First-principles data

- Cu4AuZn4 (space group I4/mmm): r2SCAN absorption of a small sphere in water (400 to 700 nm) 21 μm²/μm³, absorption of a small sphere in water (700 to 1350 nm) 0.88 μm²/μm³